DFT results

With vdW-DF3-opt1, we obtain for Nb$_6$GaBi intermetallic [Pm$\bar{3}$] a density of states N(E) averaged over approximately E$_F$ ± 0.2 eV of 1.375 states/eV per atom.
Calculations on SnGeSeTe [Pmn21] with r²SCAN+rVV10 yield a lowest zone-center optical phonon frequency (negative if imaginary) of 23.00 1/cm.